a-In–Ga–Zn–O with cation ratio In:Ga:Zn = 1:3:2, O vacancy (charge +1; the missing O was bonded to 2 In and 2 Zn; nearest metals In at 2.0 Å, Zn at 2.1 Å, Zn at 2.3 Å, In at 2.8 Å and Zn at 3.2 Å)
functional: r2SCAN
remark: not checked against measurements; a learned potential made the glass; this form is never the stable one in HSE06
rms width of the whole ESR spectrum from In, Ga and H hyperfine coupling: 371.8 mT
standard deviation of the full EPR spectrum due to In, Ga and H hyperfine splittings excluding the largest-contributing nucleus: 7.8 mT
normalized participation ratio of the spin density (~170-atom cell): 0.040

Hf0.5Zr0.5O2 (polar orthorhombic Pca2₁) doped with Sr on 3.12% of the cation sublattice and charge-balanced by vacancies on 1.56% of O sites, (111) film, -1% epitaxial strain, one Zr16Hf15SrO63 SQS supercell
functional: LDA
remark: not checked against measurements
direction-averaged clamped-strain static permittivity: 22.5
static dielectric constant normal to the film at fixed strain: 23.3
mean electronic dielectric constant: 5.28
static k value along the long a-axis at fixed strain: 19.7
static relative permittivity εr along the b axis at constant strain: 23.8
static k value along the polar c axis at fixed strain: 24.0

phosphosilicate glass with one P to eight Si (modelled as Si32P4O74), reaction Si-O + H2O → Si-OH + H-O of one molecule with one Si-O bond, at one 1.63 Å bond picked for a low transition state, with the attacked Si bonded to 4 O, and the leaving O to 2 Si at an angle of 126° to the bond
functional: r2SCAN on r2SCAN+rVV10 geometries
remark: not checked against measurements; the glass is a bond-switching model
energy of the unreacted molecule adjacent to the bond vs. the isolated molecule and guest-free glass: -0.23 eV

P-doped SiGe (F-43m, 3.7×10²⁰ cm⁻³, 1.56% of Ge sites substituted), ordered alloy, neutral dopants in a periodic supercell, undoped r2SCAN lattice parameters, without SOC
functional: TASK on r2SCAN geometries
remark: the same calculation in HSE06 missed its lab check
calculated band-gap change ΔEg for jellium electron doping of the pure host to the same carrier concentration: -0.013 eV
Drude effective mass of the pure host with as many conduction electrons on a homogeneous positive background: 0.322 mₑ
unscreened ωp of the jellium-compensated pristine host at equal electron concentration: 1.25 eV

gallium phosphide, substitutional S on the P site, net charge +1 e
functional: PBEsol
sulfur–gallium distance for the 4 closest gallium neighbors: 2.45 Å
force constant k of the S–Ga stretch (4 nearest Ga atoms): 2.9 eV/Å²

gas-phase dissociative ionization e⁻ + Ru(allyl)Br(CO)3 → RuBr(CO)3 + allyl⁺ + 2 e⁻
functional: ωB97M-V//ωB97X-D3(BJ)
remark: not checked against measurements
thermochemical onset at 0 K: 10.55 eV

silicon, substitutional Ni impurity, charge -2, spin 1, about C3v symmetry, nucleus: Si with 4 Si at 2.34 to 2.36 Å, 3.95 Å from the atom with the most spin, mean of 3 alike
functional: PBEsol on HSE06 geometries
remark: the isotropic part lacks core polarization
²⁹Si isotropic hyperfine coupling constant: 1.24 MHz
²⁹Si anisotropic hyperfine parameter b (with A∥ = a + 2b): -0.51 MHz

interstitial B at the metastable form of the coincidence interface of Al-terminated θ-CuAl2(001) with N-terminated WC-type TaN(0001), interfacial solute density of one atom per 1.08 nm², 3:15 surface cells in coincidence at 15°, TaN side strained by 0.1% and -3.7%
functional: PBEsol
remark: not checked against measurements; an idealized interface, with no sites tried inside the TaN; the clean interface may be only metastable; a lower structure may exist
ΔE_seg for the preferred segregation site, vs an interstitial site in bulk CuAl2 (<0 = bound): -0.51 eV

the gas-phase insertion SiH(CH3)3 + SiHCl → CH3Si(CH3)2SiH2Cl
functional: ωB97M-V//ωB97X-D3(BJ)
enthalpy of reaction at 298 K: -176.1 kJ mol⁻¹
Gibbs free energy change for the reaction at 100 °C and 1 bar: -116.7 kJ mol⁻¹
Gibbs free energy change for the reaction at 200 °C and 1 bar: -100.1 kJ mol⁻¹
Gibbs free energy change for the reaction at 300 °C and 1 bar: -83.7 kJ mol⁻¹
Gibbs free energy change for the reaction at 400 °C and 1 bar: -67.3 kJ mol⁻¹

diamond-cubic Ge in Fd-3m, interstitial Mg
functional: DD-RSH-CAM
remark: a lower state may be missing; a further charge may be stable; this method missed its lab check
highest stable charge q: 2 e
lowest stable charge state: 0.00 e

wurtzite beryllium oxide, substitutional Zr on the Be site
functional: r2SCAN with HSE06 band edges
remark: a further charge may be stable
highest stable charge q: 2 e
lowest stable charge state: -4 e

an isolated pair of neutral Sc and Ag atoms, lowest electronic state found, head-on collision, by centre-of-mass energy
functional: scalar-relativistic CCSD(T)
remark: not checked against measurements
distance of closest approach at 1 eV: 2.010 Å
distance of closest approach at 3 eV: 1.848 Å
distance of closest approach at 10 eV: 1.593 Å
distance of closest approach at 30 eV: 1.336 Å
distance of closest approach at 100 eV: 1.052 Å
distance of closest approach at 300 eV: 0.816 Å

amorphous InGaZnO4 of low density (5.24 g/cm³), O atom (bonded to 1 In, 1 Ga and 1 Zn; 2.60 Å from the defect) at interstitial H (charge -1; as H on metal; nearest metals Zn at 1.8 Å, In at 1.9 Å, Zn at 2.7 Å, Ga at 2.7 Å and In at 2.8 Å)
functional: HSE06 on r2SCAN geometries
remark: such values missed their lab check; a learned potential made the glass; usually not the lowest form at this charge; includes a lasting rearrangement of the glass
¹⁷O quadrupole coupling C_Q (eQV_zz/h): 5.43 MHz

amorphous Si3N4 surface with 4.3 NH2 nm⁻² and 4.3 NH nm⁻², reaction [C5H7O2]* + Ru(tmm)(CO)3 → [C5H7O2]Ru(tmm)(CO)2* + CO (Ru(tmm)(CO)3 = tricarbonyl(trimethylenemethane)ruthenium) at a full inhibitor layer of acetylacetone (enol) (bound by Hacac + NH2* → C5H7O2* + NH3; 3.4 per nm²), less one molecule per cell,, 1.16 nm² supercell
functional: r2SCAN+rVV10
remark: not checked against measurements; its edge-sharing tetrahedra may be unusually reactive; one patch of a glass that a learned potential made; the slab has a lower form
energy of the adsorbed products relative to the separated reactants: 0.50 eV
overall reaction energy, separated reactants to separated products: 0.69 eV

α-cristobalite SiO2(101) with 4.9 single silanols per nm², C atom (in C6H16MoN3; bonded to 3 H and N; one of 2 alike) of the adsorbed product of the step O-Mo(NtBu)2(NMe2)* → O-Mo(NtBu)(NMe2)(NH)* + Me2C=CH2 (earlier: Mo(NtBu)2(NMe2)2 binds at O-H and loses NMe2 as HNMe2), coverage 0.61 per nm²
functional: r2SCAN ΔSCF on r2SCAN+rVV10 geometries
remark: its lab check passed, but had no case like this; the product may have lower forms
BE(C 1s) relative to E_vac of the surface prior to adsorption (single-line experimental calibration): 291.36 eV

hexagonal titanium in No. 194, fully relaxed (0001)[2-1-10] shear deformation
functional: r2SCAN
remark: in r2SCAN the structure is unstable, or nearly so, even before it's strained
strain normal to the shear plane at 21% shear strain: 0.4 %

Ru_Ti defect at a depth of 4.6 Å in Si/Ti-terminated C54-TiSi2(131), lattice parameters a < b < c
functional: r2SCAN+rVV10 on rescaled rev-vdW-DF2 geometries
remark: the same calculation in rev-vdW-DF2 missed its lab check on pure metals
formation energy of substitutional Ru on the Ti site (referenced to the elemental solids): 0.31 eV

clean Ru(0001) surface, reaction C4H10N* + H2O → BuNH2 + OH* at a full inhibitor layer of butylamine (bound by BuNH2 → C4H10N* + ½ H2; 2.5 per nm²), 1.57 nm² supercell, gas pressure 10 Pa
functional: transition-state theory on rev-vdW-DF2//r2SCAN+rVV10
remark: r2SCAN+rVV10 missed its lab check on layers' densities and losses; a higher saddle may lie on the way; the loss may only thin the layer
log10(net TOF / s⁻¹) at 150 °C, without competing reactions: -2.0
log10(net TOF / s⁻¹) at 250 °C, without competing reactions: -1.5
log10(net TOF / s⁻¹) at 350 °C, without competing reactions: -1.1
log10(net TOF / s⁻¹) at 450 °C, without competing reactions: -0.8

2H-WSe2 in P63/mmc, interstitial Cu
functional: r2SCAN+rVV10 with HSE06 band edges
remark: a lower state may be missing; less sure for a partly filled d or f shell
(+1/0) CTL above the VBM: 1.39 eV
(+1/0) CTL below the CBM: 0.12 eV

SiO2 on InGaZnO4 (both amorphous), Si atom (bonded to 4 O at 1.61 to 1.65 Å; 0.2 Å into the amorphous SiO2 from the interface) in a stack
functional: r2SCAN ΔSCF on HSE06 geometries
remark: atoms' shifts narrowly missed their lab check; one small model of the interface; the frozen core made Si's shifts 12% too large in test molecules
Si 2p binding energy shift relative to the average inside the amorphous SiO2: -0.19 eV

bixbyite indium oxide, defect pair of substitutional N on the O site and the In vacancy, charge state +2, at the In site coordinated by 6 O at 2.13–2.23 Å
functional: r2SCAN
atoms-in-molecules (AIM) charge of one oxygen atom 3.4 Å from the defect's center: -1.26 e
atoms-in-molecules (AIM) charge of one oxygen atom 3.6 Å from the defect's center: -1.26 e
atoms-in-molecules (AIM) charge of one indium atom 3.6 Å from the defect's center: 1.92 e
atoms-in-molecules (AIM) charge of one indium atom 3.7 Å from the defect's center: 1.91 e
atoms-in-molecules (AIM) charge of one oxygen atom 3.9 Å from the defect's center: -1.28 e
atoms-in-molecules (AIM) charge of one oxygen atom 4.6 Å from the defect's center: -1.27 e

a free-standing (110) film of 6 cation layers cut from tetragonal (P42/nmc) Hf0.5Zr0.5O2, indexed on a 3.6 × 3.6 × 5.2 Å cell, Hf and Zr in alternate planes, with 2 NH3 taken up on each face per 26 Å² cell
functional: r2SCAN+rVV10
remark: not checked against measurements; it may have no barrier to the lower form; only metastable
average bond length d_avg between surface NH2 and its 2 coordinating cations: 2.25 Å
average net charge from Bader analysis of surface NH2 attached to 2 metal centers: -0.59 e
⟨dM–NH3⟩ for 1-coordinate surface NH3: 2.44 Å
avg. NH3 Bader charge (at the surface, bound to 1 cation): 0.05 e
⟨dM–O⟩ for surface μ_2-O: 2.06 Å
mean Bader charge qB of μ_2-O at the surface: -1.29 e

interstitial H in amorphous In-Zn oxide (In:Zn = 1:2), 156-atom sample no. 5
functional: r2SCAN + transition-state theory
remark: a learned potential made the glass; the activation energy is too high, to judge by measurements
Ea from an Arrhenius fit of the defect diffusivity over 100–400 °C, charge state +1: 1.32 eV
base-10 logarithm of the diffusivity prefactor D0 in cm²/s in the +1 charge state, 100–400 °C: -0.4

COS on hydroxylated anatase TiO2(001) with 4.7 terminal OH per nm², adsorbed without dissociation, 0.78/nm²
functional: r2SCAN+rVV10
remark: not checked against measurements; the real surface's reconstruction is left out
binding energy to the surface (negative if bound): -0.42 eV